Computed values

trigonal BaMgIn₂Ga₂ in #164 | TPSS (remark: doubtful: it includes the strain energy of another functional's geometry) | energy of mixing from BaMgGa4 and BaMgIn4 in the P6/mmm structure 21.23 meV/atom